Relaxed structures from a DFT study of Ru on Al's site at the antiphase boundary on (112) in RuAl (Pm-3m)

They can include metastable forms and reference structures, such as a clean host or a free molecule. Learned potentials proposed many of the starting structures, and made any amorphous part.

A guest at one site (Al79Ru81), relaxed in r2SCAN:
160
Lattice="8.4377 0 0 0 10.334 0 0 -1.3438 24.4593" pbc="T T T"
Al 2.109 1.092 0.571
Al 6.329 1.092 0.571
Ru 2.11 3.676 0.573
Ru 6.328 3.676 0.573
Al 2.11 6.259 0.571
Al 6.328 6.259 0.571
Ru 2.11 8.842 0.574
Ru 6.328 8.842 0.574
Ru 0 1.938 1.787
Ru 4.219 1.938 1.787
Al 0 4.522 1.784
Al 4.219 4.523 1.785
Ru 0 7.103 1.789
Ru 4.219 7.105 1.789
Al 0 9.689 1.786
Al 4.219 9.689 1.785
Ru 2.109 0.201 3.003
Ru 6.328 0.201 3.003
Al 2.109 2.785 3.003
Al 6.328 2.785 3.003
Ru 2.108 5.367 3.004
Ru 6.33 5.367 3.004
Al 2.109 7.952 3.005
Al 6.328 7.952 3.005
Al 0 1.055 4.219
Al 4.219 1.054 4.217
Ru 0 3.636 4.215
Ru 4.219 3.634 4.216
Al 0 6.223 4.222
Al 4.219 6.218 4.22
Ru 0 8.806 4.218
Ru 4.219 8.802 4.217
Ru 2.11 1.908 5.432
Ru 6.327 1.908 5.432
Al 2.11 4.484 5.442
Al 6.328 4.484 5.442
Ru 2.11 7.071 5.435
Ru 6.327 7.071 5.435
Al 2.108 9.657 5.436
Al 6.33 9.657 5.436
Ru 4.219 0.176 6.643
Ru 0 5.332 6.646
Ru 4.219 5.331 6.644
Ru 0 0.184 6.651
Al 0 2.747 6.662
Al 4.219 2.748 6.667
Al 0 7.913 6.652
Al 4.219 7.912 6.655
Al 2.108 1.006 7.865
Al 6.33 1.006 7.865
Ru 2.101 3.584 7.878
Ru 6.337 3.584 7.878
Al 2.11 6.161 7.87
Al 6.328 6.161 7.87
Ru 2.113 8.761 7.858
Ru 6.324 8.761 7.858
Al 0 4.425 9.045
Al 4.219 4.437 9.04
Al 0 9.582 9.014
Al 4.219 9.599 9.028
Ru 4.219 1.841 9.131
Ru 0 6.995 9.101
Ru 4.219 7.004 9.101
Ru 0 1.809 9.193
Al 2.118 7.807 10.208
Al 6.32 7.807 10.208
Al 2.115 2.645 10.253
Al 6.323 2.645 10.253
Ru 2.071 0.041 10.391
Ru 6.367 0.041 10.391
Ru 2.107 5.223 10.412
Ru 6.33 5.223 10.412
Al 4.219 0.945 11.466
Al 0 6.075 11.464
Al 4.219 6.135 11.453
Ru 0 8.657 11.473
Ru 4.219 8.731 11.512
Ru 0 3.493 11.575
Ru 4.219 3.57 11.552
Ru 0 0.893 11.704
Ru 2.103 4.21 12.843
Ru 6.335 4.21 12.843
Ru 2.087 9.448 12.806
Ru 6.35 9.448 12.806
Al 2.1 6.854 12.912
Al 6.337 6.854 12.912
Al 2.081 1.672 12.959
Al 6.356 1.672 12.959
Ru 0 2.55 14.049
Ru 4.219 2.514 13.977
Ru 0 7.7 13.958
Ru 4.219 7.697 13.954
Al 0 -0.064 14.178
Al 4.219 -0.079 14.159
Al 0 5.1 14.169
Al 4.219 5.09 14.157
Ru 2.115 0.741 15.293
Ru 6.323 0.741 15.293
Ru 2.114 5.913 15.26
Ru 6.324 5.913 15.26
Al 2.108 8.487 15.327
Al 6.33 8.487 15.327
Al 2.115 3.318 15.355
Al 6.323 3.318 15.355
Al 0 1.574 16.537
Al 4.219 1.577 16.52
Ru 0 4.159 16.532
Ru 4.219 4.154 16.529
Al 0 6.748 16.5
Al 4.219 6.745 16.506
Ru 0 9.313 16.527
Ru 4.219 9.31 16.52
Al 2.11 -0.166 17.731
Al 6.328 -0.166 17.731
Ru 2.111 2.415 17.749
Ru 6.327 2.415 17.749
Al 2.111 5.008 17.723
Al 6.327 5.008 17.723
Ru 2.107 7.578 17.738
Ru 6.33 7.578 17.738
Ru 0 0.676 18.961
Ru 4.219 0.675 18.956
Al 0 3.262 18.955
Al 4.219 3.262 18.955
Ru 0 5.847 18.953
Ru 4.219 5.846 18.953
Al 0 8.428 18.953
Al 4.219 8.428 18.951
Ru 2.109 -1.052 20.172
Ru 6.329 -1.052 20.172
Al 2.11 1.531 20.171
Al 6.327 1.531 20.171
Ru 2.109 4.119 20.17
Ru 6.329 4.119 20.17
Al 2.11 6.7 20.167
Al 6.328 6.7 20.167
Al 0 -0.202 21.389
Al 4.219 -0.203 21.385
Ru 0 2.384 21.387
Ru 4.219 2.383 21.386
Al 0 4.966 21.385
Al 4.219 4.965 21.384
Ru 0 7.549 21.387
Ru 4.219 7.548 21.386
Ru 2.11 0.645 22.601
Ru 6.328 0.645 22.601
Al 2.109 3.228 22.603
Al 6.328 3.228 22.603
Ru 2.109 5.813 22.599
Ru 6.329 5.813 22.599
Al 2.109 8.395 22.604
Al 6.328 8.395 22.604
Ru 0 -1.095 23.817
Ru 4.219 -1.094 23.815
Al 0 1.489 23.817
Al 4.219 1.49 23.817
Ru 0 4.073 23.815
Ru 4.219 4.074 23.814
Al 0 6.656 23.819
Al 4.219 6.656 23.817

A guest at one site (Al79Ru81, net moment 1.3 μB), relaxed in r2SCAN:
160
Lattice="8.4377 0 0 0 10.334 0 0 -1.3438 24.4593" pbc="T T T"
Al 2.109 1.097 0.574
Al 6.328 1.097 0.571
Ru 2.109 3.682 0.576
Ru 6.328 3.681 0.575
Al 2.109 6.264 0.576
Al 6.328 6.265 0.574
Ru 2.109 8.847 0.576
Ru 6.328 8.848 0.576
Ru 0 1.957 1.791
Ru 4.219 1.957 1.791
Al 0 4.541 1.79
Al 4.219 4.541 1.79
Ru 0.001 7.124 1.792
Ru 4.218 7.124 1.792
Al 0 9.708 1.79
Al 4.219 9.708 1.79
Ru 2.109 0.233 3.012
Ru 6.328 0.232 3.006
Al 2.109 2.815 3.01
Al 6.328 2.816 3.01
Ru 2.109 5.397 3.014
Ru 6.328 5.4 3.009
Al 2.109 7.982 3.013
Al 6.328 7.982 3.012
Al -0.001 1.096 4.224
Al 4.219 1.096 4.224
Ru 0.002 3.677 4.226
Ru 4.217 3.677 4.226
Al 0 6.26 4.229
Al 4.219 6.26 4.229
Ru 0.001 8.844 4.227
Ru 4.218 8.844 4.227
Ru 2.109 1.964 5.445
Ru 6.328 1.961 5.443
Al 6.328 4.546 5.447
Ru 2.109 7.125 5.449
Ru 6.328 7.122 5.447
Al 2.109 9.706 5.447
Al 6.328 9.709 5.439
Al 2.109 4.536 5.465
Ru 4.22 0.238 6.654
Ru 8.436 0.238 6.654
Al 0.014 2.82 6.665
Al 4.205 2.82 6.665
Ru 0.007 5.398 6.663
Ru 4.211 5.398 6.663
Al 0.005 7.978 6.671
Al 4.214 7.978 6.671
Al 2.109 1.079 7.876
Al 6.328 1.061 7.878
Ru 6.328 3.654 7.863
Al 2.109 6.236 7.895
Al 6.328 6.239 7.893
Ru 2.109 8.84 7.887
Ru 6.328 8.828 7.865
Ru 2.109 3.644 7.983
Al 4.232 9.696 9.043
Al 8.424 9.696 9.043
Ru 0.003 1.939 9.095
Ru 4.216 1.939 9.095
Al 4.237 4.539 9.058
Al 8.419 4.539 9.058
Ru 0.003 7.113 9.129
Ru 4.216 7.113 9.129
Al 6.328 2.731 10.214
Al 6.328 7.909 10.245
Al 2.109 7.883 10.258
Ru 2.109 0.142 10.41
Ru 6.328 0.166 10.443
Ru 2.109 2.697 10.51
Ru 2.109 5.304 10.461
Ru 6.328 5.332 10.456
Al 0.002 1.104 11.446
Al 4.216 1.104 11.446
Ru 4.292 3.679 11.524
Ru 8.364 3.679 11.524
Al 0.001 6.255 11.463
Al 4.217 6.255 11.463
Ru 4.221 8.86 11.54
Ru 8.436 8.86 11.54
Ru 2.109 4.039 12.829
Ru 2.109 9.255 12.805
Ru 6.328 9.267 12.832
Al 6.328 1.537 12.935
Ru 6.328 4.138 12.886
Al 2.109 6.629 12.95
Al 6.328 6.706 12.94
Al 2.109 1.504 12.961
Ru 4.226 2.436 13.938
Ru 8.431 2.436 13.938
Ru 0.01 7.61 13.931
Ru 4.209 7.61 13.931
Al 0.003 -0.143 14.134
Al 4.216 -0.143 14.134
Al 0.04 5.018 14.119
Al 4.179 5.018 14.119
Ru 2.109 0.635 15.27
Ru 6.328 0.63 15.262
Al 2.109 3.222 15.332
Al 6.328 3.205 15.343
Ru 2.109 5.825 15.293
Ru 6.328 5.793 15.253
Al 2.109 8.389 15.328
Al 6.328 8.376 15.33
Al 4.221 1.506 16.492
Al 8.435 1.506 16.492
Ru 0.001 4.08 16.514
Ru 4.218 4.08 16.514
Al 4.228 6.673 16.49
Al 8.428 6.673 16.49
Ru 0.001 9.242 16.514
Ru 4.218 9.242 16.514
Al 2.109 -0.233 17.722
Al 6.328 -0.235 17.718
Ru 2.109 2.343 17.73
Ru 6.328 2.341 17.736
Al 2.109 4.93 17.726
Al 6.328 4.934 17.715
Ru 2.109 7.513 17.737
Ru 6.328 7.511 17.734
Ru -0.001 0.625 18.943
Ru 4.219 0.625 18.943
Al 0.001 3.208 18.941
Al 4.218 3.208 18.941
Ru 0 5.793 18.942
Ru 4.219 5.793 18.942
Al 0.001 8.376 18.943
Al 4.218 8.376 18.943
Ru 2.109 -1.093 20.166
Ru 6.328 -1.095 20.164
Al 2.109 1.488 20.162
Al 6.328 1.487 20.164
Ru 2.109 4.073 20.166
Ru 6.328 4.073 20.162
Al 2.109 6.655 20.165
Al 6.328 6.654 20.164
Al 0 -0.232 21.379
Al 4.219 -0.232 21.379
Ru 0 2.351 21.379
Ru 4.219 2.351 21.379
Al 0 4.934 21.379
Al 4.219 4.934 21.379
Ru 0 7.518 21.379
Ru 4.219 7.518 21.379
Ru 2.109 0.623 22.597
Ru 6.328 0.625 22.597
Al 2.109 3.207 22.601
Al 6.328 3.208 22.599
Ru 2.109 5.791 22.598
Ru 6.328 5.792 22.598
Al 2.109 8.373 22.602
Al 6.328 8.374 22.601
Ru 0.001 -1.1 23.813
Ru 4.218 -1.1 23.813
Al 0.001 1.483 23.815
Al 4.218 1.483 23.815
Ru 0 4.067 23.814
Ru 4.219 4.067 23.814
Al 0 6.65 23.816
Al 4.219 6.65 23.816

A guest at one site (Al79Ru81, net moment 2.4 μB), relaxed in r2SCAN:
160
Lattice="8.4377 0 0 0 10.334 0 0 -1.3438 24.4593" pbc="T T T"
Al 2.109 1.099 0.573
Al 6.328 1.099 0.573
Ru 2.109 3.681 0.574
Ru 6.329 3.681 0.574
Al 2.111 6.266 0.571
Al 6.326 6.266 0.571
Ru 2.109 8.851 0.574
Ru 6.328 8.851 0.574
Ru 0 1.967 1.79
Ru 4.219 1.963 1.79
Al 0 4.549 1.789
Al 4.219 4.547 1.784
Ru 0 7.135 1.777
Ru 4.219 7.131 1.793
Al 0 9.718 1.789
Al 4.219 9.715 1.789
Ru 2.11 0.242 3.01
Ru 6.327 0.242 3.01
Al 2.107 2.825 3.013
Al 6.331 2.825 3.013
Ru 2.113 5.409 3.004
Ru 6.324 5.409 3.004
Al 2.108 7.991 3.011
Al 6.33 7.991 3.011
Al 0 1.111 4.221
Al 4.219 1.109 4.227
Ru 0 3.702 4.227
Ru 4.219 3.691 4.215
Al 0 6.289 4.191
Al 4.219 6.277 4.235
Ru 0 8.866 4.223
Ru 4.219 8.855 4.223
Ru 2.107 1.974 5.449
Ru 6.331 1.974 5.449
Al 2.115 4.556 5.437
Al 6.323 4.556 5.437
Ru 2.1 7.132 5.447
Ru 6.338 7.132 5.447
Al 2.111 9.72 5.45
Al 6.327 9.72 5.45
Al 4.219 2.814 6.636
Ru 4.219 0.249 6.66
Ru 0 0.265 6.66
Al 0 2.832 6.655
Ru 0 5.433 6.651
Ru 4.219 5.403 6.664
Al 0 8.016 6.664
Al 4.219 7.996 6.667
Al 2.115 1.091 7.896
Al 6.322 1.091 7.896
Ru 2.104 3.694 7.88
Ru 6.334 3.694 7.88
Al 2.125 6.277 7.896
Al 6.312 6.277 7.896
Ru 2.106 8.858 7.883
Ru 6.332 8.858 7.883
Ru 0 4.565 9.044
Ru 0 1.964 9.118
Ru 4.219 1.997 9.114
Al 4.219 4.572 9.061
Ru 0 7.145 9.129
Ru 4.219 7.145 9.138
Al 0 9.734 9.054
Al 4.219 9.74 9.059
Al 2.105 2.76 10.27
Al 6.332 2.76 10.27
Al 2.114 7.935 10.262
Al 6.323 7.935 10.262
Ru 2.107 0.185 10.458
Ru 6.331 0.185 10.458
Ru 2.121 5.355 10.466
Ru 6.316 5.355 10.466
Al 4.219 1.131 11.447
Al 0 1.109 11.46
Al 0 6.278 11.462
Al 4.219 6.316 11.473
Ru 0 8.865 11.547
Ru 0 3.707 11.566
Ru 4.219 3.727 11.56
Ru 4.219 8.887 11.556
Ru 2.11 4.049 12.847
Ru 6.327 4.049 12.847
Ru 2.107 9.224 12.839
Ru 6.33 9.224 12.839
Al 2.108 1.472 12.946
Al 6.33 1.472 12.946
Al 2.109 6.641 12.943
Al 6.329 6.641 12.943
Ru 0 2.399 13.946
Ru 4.219 2.41 13.929
Ru 0 7.573 13.929
Ru 4.219 7.58 13.934
Al 0 -0.176 14.141
Al 4.219 -0.17 14.136
Al 0 4.987 14.143
Al 4.219 4.999 14.142
Ru 2.111 0.605 15.269
Ru 6.326 0.605 15.269
Al 2.11 3.182 15.337
Al 6.327 3.182 15.337
Ru 2.109 5.771 15.265
Ru 6.328 5.771 15.265
Al 2.108 8.35 15.333
Al 6.329 8.35 15.333
Al 0 1.478 16.496
Al 4.219 1.481 16.495
Ru 0 4.051 16.52
Ru 4.219 4.052 16.517
Al 0 6.647 16.492
Al 4.219 6.648 16.494
Ru 0 9.217 16.517
Ru 4.219 9.219 16.517
Al 2.109 -0.257 17.721
Al 6.329 -0.257 17.721
Ru 2.109 2.32 17.735
Ru 6.329 2.32 17.735
Al 2.11 4.91 17.72
Al 6.327 4.91 17.72
Ru 2.109 7.487 17.733
Ru 6.329 7.487 17.733
Ru 0 0.605 18.945
Ru 4.219 0.605 18.945
Al 0 3.188 18.946
Al 4.219 3.188 18.944
Ru 0 5.773 18.944
Ru 4.219 5.773 18.945
Al 0 8.356 18.943
Al 4.219 8.355 18.943
Ru 2.11 -1.108 20.164
Ru 6.328 -1.108 20.164
Al 2.109 1.474 20.165
Al 6.328 1.474 20.165
Ru 2.109 4.059 20.165
Ru 6.328 4.059 20.165
Al 2.109 6.641 20.164
Al 6.328 6.641 20.164
Al 0 -0.243 21.379
Al 4.219 -0.244 21.38
Ru 0 2.34 21.38
Ru 4.219 2.34 21.379
Al 0 4.925 21.379
Al 4.219 4.924 21.378
Ru 0 7.508 21.377
Ru 4.219 7.507 21.379
Ru 2.109 0.617 22.597
Ru 6.328 0.617 22.597
Al 2.109 3.201 22.6
Al 6.329 3.201 22.6
Ru 2.111 5.785 22.596
Ru 6.327 5.785 22.596
Al 2.109 8.368 22.599
Al 6.329 8.368 22.599
Ru 0 -1.103 23.813
Ru 4.219 -1.103 23.814
Al 0 1.481 23.815
Al 4.219 1.481 23.814
Ru 0 4.065 23.813
Ru 4.219 4.064 23.812
Al 4.219 6.648 23.816
Al 0 6.651 23.808

A guest at one site (Al79Ru81, net moment 2.7 μB), relaxed in r2SCAN:
160
Lattice="8.4377 0 0 0 10.334 0 0 -1.3438 24.4593" pbc="T T T"
Al 2.114 1.092 0.57
Al 6.324 1.092 0.57
Ru 2.116 3.68 0.569
Ru 6.322 3.68 0.569
Al 2.116 6.268 0.571
Al 6.322 6.268 0.571
Ru 2.106 8.845 0.58
Ru 6.332 8.845 0.58
Ru 0 1.957 1.793
Ru 4.219 1.971 1.778
Ru 0 4.547 1.793
Al 4.219 4.547 1.79
Ru 0 7.136 1.793
Ru 4.219 7.123 1.807
Al 0 9.714 1.79
Al 4.219 9.715 1.79
Ru 2.106 0.247 3.008
Ru 6.332 0.247 3.008
Al 2.116 2.824 3.014
Al 6.322 2.824 3.014
Ru 2.117 5.413 3.018
Ru 6.321 5.413 3.018
Al 2.114 8 3.015
Al 6.323 8 3.015
Al 0 1.1 4.232
Al 4.219 1.117 4.226
Ru 0 3.684 4.241
Ru 4.219 3.707 4.225
Al 0 6.273 4.23
Ru 0 8.85 4.224
Ru 4.219 8.868 4.23
Al 4.219 6.3 4.258
Ru 2.103 1.98 5.448
Ru 6.335 1.98 5.448
Ru 2.105 7.142 5.448
Ru 6.333 7.142 5.448
Al 2.107 9.73 5.446
Al 6.33 9.73 5.446
Al 2.114 4.56 5.456
Al 6.324 4.56 5.456
Ru 0 0.254 6.662
Ru 4.219 0.261 6.657
Al 0 2.823 6.703
Al 4.219 2.836 6.667
Ru 0 5.418 6.656
Ru 4.219 5.425 6.668
Al 0 8.004 6.677
Al 4.219 8.003 6.672
Al 2.11 1.1 7.899
Al 6.328 1.1 7.899
Ru 2.112 3.695 7.881
Ru 6.326 3.695 7.881
Al 2.107 6.267 7.899
Al 6.33 6.267 7.899
Ru 2.11 8.861 7.875
Ru 6.328 8.861 7.875
Ru 0 1.967 9.136
Ru 4.219 1.972 9.127
Al 0 4.559 9.06
Al 4.219 4.561 9.063
Ru 0 7.136 9.128
Ru 4.219 7.139 9.127
Al 0 9.724 9.059
Al 4.219 9.729 9.057
Al 2.111 2.751 10.255
Al 6.327 2.751 10.255
Al 2.11 7.918 10.253
Al 6.328 7.918 10.253
Ru 2.109 0.17 10.46
Ru 6.328 0.17 10.46
Ru 2.109 5.338 10.461
Ru 6.329 5.338 10.461
Al 0 1.097 11.459
Al 4.219 1.103 11.452
Al 0 6.267 11.454
Al 4.219 6.271 11.453
Ru 0 3.686 11.555
Ru 4.219 3.691 11.556
Ru 0 8.856 11.554
Ru 4.219 8.858 11.556
Ru 2.109 4.06 12.839
Ru 6.329 4.06 12.839
Ru 2.11 9.228 12.837
Ru 6.328 9.228 12.837
Al 2.11 1.482 12.941
Al 6.327 1.482 12.941
Al 2.109 6.649 12.939
Al 6.329 6.649 12.939
Ru 0 2.412 13.935
Ru 4.219 2.414 13.934
Ru 0 7.581 13.932
Ru 4.219 7.58 13.934
Al 0 -0.169 14.14
Al 4.219 -0.168 14.139
Al 0 4.999 14.139
Al 4.219 5 14.137
Ru 2.11 0.612 15.266
Ru 6.328 0.612 15.266
Al 2.108 3.19 15.333
Al 6.329 3.19 15.333
Ru 2.11 5.779 15.265
Ru 6.327 5.779 15.265
Al 2.109 8.357 15.332
Al 6.329 8.357 15.332
Al 0 1.484 16.492
Al 4.219 1.483 16.492
Ru 0 4.057 16.516
Ru 4.219 4.055 16.513
Al 0 6.655 16.485
Al 4.219 6.65 16.492
Ru 0 9.223 16.515
Ru 4.219 9.221 16.516
Al 2.11 -0.253 17.719
Al 6.328 -0.253 17.719
Ru 2.109 2.324 17.732
Ru 6.329 2.324 17.732
Al 2.112 4.914 17.716
Al 6.326 4.914 17.716
Ru 2.11 7.492 17.732
Ru 6.328 7.492 17.732
Ru 0 0.61 18.941
Ru 4.219 0.609 18.943
Al 0 3.193 18.944
Al 4.219 3.192 18.937
Ru 0 5.78 18.929
Ru 4.219 5.777 18.943
Al 0 8.362 18.942
Al 4.219 8.358 18.944
Ru 2.11 -1.105 20.163
Ru 6.328 -1.105 20.163
Al 2.106 1.477 20.164
Al 6.332 1.477 20.164
Ru 2.113 4.063 20.157
Ru 6.325 4.063 20.157
Al 2.109 6.643 20.162
Al 6.329 6.643 20.162
Al 0 4.94 21.347
Al 0 -0.239 21.375
Al 4.219 -0.241 21.38
Ru 4.219 2.342 21.367
Ru 0 2.352 21.383
Al 4.219 4.926 21.385
Ru 0 7.517 21.375
Ru 4.219 7.507 21.379
Ru 2.106 0.62 22.597
Ru 6.332 0.62 22.597
Al 2.115 3.202 22.59
Al 6.323 3.202 22.59
Ru 2.102 5.781 22.595
Ru 6.335 5.781 22.595
Al 2.108 8.367 22.603
Al 6.33 8.367 22.603
Ru 0 -1.097 23.817
Ru 4.219 -1.114 23.811
Al 0 1.481 23.813
Al 4.219 1.457 23.784
Ru 4.219 4.048 23.817
Ru 0 4.07 23.8
Al 4.219 6.639 23.818
Al 0 6.656 23.811

A guest at one site (Al79Ru81, net moment 2.7 μB), relaxed in r2SCAN:
160
Lattice="8.4377 0 0 0 10.334 0 0 -1.3438 24.4593" pbc="T T T"
Ru 2.109 1.103 0.576
Al 6.328 1.1 0.574
Ru 2.109 3.691 0.576
Ru 6.328 3.676 0.591
Al 2.109 6.269 0.574
Al 6.328 6.268 0.574
Ru 2.109 8.847 0.576
Ru 6.328 8.859 0.562
Ru 4.226 1.969 1.799
Ru 8.43 1.969 1.799
Al 4.223 4.556 1.794
Al 8.433 4.556 1.794
Ru 0.003 7.137 1.79
Ru 4.216 7.137 1.79
Al 4.225 9.714 1.793
Al 8.431 9.714 1.793
Ru 2.109 0.237 3.026
Ru 6.328 0.259 3.008
Al 2.109 2.824 3.014
Al 6.328 2.85 3.044
Ru 2.109 5.403 3.009
Ru 6.328 5.421 3.014
Al 2.109 7.985 3.016
Al 6.328 8.001 3.011
Al 4.225 1.108 4.236
Al 8.432 1.108 4.236
Ru 0.005 3.688 4.228
Ru 4.214 3.688 4.228
Al 0.001 6.277 4.225
Al 4.217 6.277 4.225
Ru 0.007 8.861 4.229
Ru 4.212 8.861 4.229
Ru 2.109 1.966 5.444
Al 6.328 4.559 5.447
Ru 6.328 7.143 5.448
Al 6.328 9.726 5.442
Ru 6.328 1.975 5.459
Al 2.109 4.558 5.453
Ru 2.109 7.135 5.451
Al 2.109 9.712 5.48
Ru 4.222 0.258 6.664
Ru 8.435 0.258 6.664
Al 0.004 2.836 6.673
Al 4.215 2.836 6.673
Ru 4.22 5.426 6.659
Ru 8.437 5.426 6.659
Al 0.001 8.004 6.673
Al 4.218 8.004 6.673
Al 2.109 1.098 7.9
Al 6.328 1.099 7.904
Ru 2.109 3.693 7.877
Ru 6.328 3.696 7.875
Al 2.109 6.264 7.899
Al 6.328 6.268 7.899
Ru 2.109 8.858 7.888
Ru 6.328 8.862 7.875
Ru 0 1.972 9.127
Ru 4.219 1.972 9.127
Al 4.22 4.56 9.058
Al 8.437 4.56 9.058
Ru 0.001 7.137 9.128
Ru 4.218 7.137 9.128
Al 4.22 9.727 9.061
Al 8.436 9.727 9.061
Al 2.109 2.75 10.253
Al 6.328 2.752 10.253
Al 2.109 7.915 10.26
Al 6.328 7.918 10.252
Ru 2.109 0.17 10.458
Ru 6.328 0.17 10.46
Ru 2.109 5.337 10.459
Ru 6.328 5.338 10.459
Al 0.001 1.101 11.453
Al 4.218 1.101 11.453
Al 0 6.268 11.453
Al 4.219 6.268 11.453
Ru 0 3.69 11.554
Ru 4.219 3.69 11.554
Ru 0 8.856 11.554
Ru 4.219 8.856 11.554
Ru 2.109 4.061 12.836
Ru 6.328 4.061 12.837
Ru 2.109 9.227 12.837
Ru 6.328 9.228 12.838
Al 2.109 1.482 12.939
Al 6.328 1.482 12.937
Al 2.109 6.649 12.939
Al 6.328 6.649 12.939
Ru -0.001 2.413 13.932
Ru 4.22 2.413 13.932
Ru 0 7.58 13.933
Ru 4.219 7.58 13.933
Al 0.001 -0.168 14.138
Al 4.218 -0.168 14.138
Al 0 4.999 14.138
Al 4.219 4.999 14.138
Ru 2.109 0.613 15.265
Ru 6.328 0.612 15.263
Al 2.109 3.192 15.327
Al 6.328 3.19 15.333
Ru 2.109 5.779 15.264
Ru 6.328 5.779 15.265
Al 2.109 8.357 15.332
Al 6.328 8.356 15.332
Al 4.22 1.484 16.489
Al 8.436 1.484 16.489
Ru 0 4.056 16.514
Ru 4.218 4.056 16.514
Al -0.001 6.651 16.491
Al 4.22 6.651 16.491
Ru 0 9.221 16.514
Ru 4.219 9.221 16.514
Al 2.109 -0.252 17.718
Al 6.328 -0.252 17.713
Ru 2.109 2.328 17.72
Ru 6.328 2.325 17.733
Al 2.109 4.916 17.717
Al 6.328 4.914 17.719
Ru 2.109 7.492 17.73
Ru 6.328 7.492 17.733
Ru 4.222 0.61 18.937
Ru 8.435 0.61 18.937
Al 0.001 3.192 18.943
Al 4.218 3.192 18.943
Ru 4.22 5.777 18.942
Ru 8.437 5.777 18.942
Al 0.004 8.359 18.944
Al 4.215 8.359 18.944
Al 2.109 1.49 20.132
Ru 2.109 -1.096 20.167
Ru 6.328 -1.105 20.152
Al 6.328 1.476 20.169
Ru 2.109 4.07 20.16
Ru 6.328 4.06 20.163
Al 2.109 6.646 20.159
Al 6.328 6.644 20.164
Al 4.224 -0.241 21.37
Al 8.432 -0.241 21.37
Ru 0.007 2.337 21.378
Ru 4.212 2.337 21.378
Al 0.002 4.923 21.382
Al 4.217 4.923 21.382
Ru 0.004 7.51 21.379
Ru 4.215 7.51 21.379
Ru 2.109 0.624 22.583
Ru 6.328 0.602 22.6
Al 2.109 3.21 22.595
Al 6.328 3.193 22.602
Ru 2.109 5.792 22.6
Ru 6.328 5.774 22.595
Al 6.328 8.345 22.569
Al 2.109 8.37 22.597
Ru 4.225 -1.106 23.808
Ru 8.431 -1.106 23.808
Al 4.225 1.482 23.814
Al 8.432 1.482 23.814
Ru 0.003 4.06 23.818
Ru 4.216 4.06 23.818
Al 4.223 6.641 23.813
Al 8.433 6.641 23.813
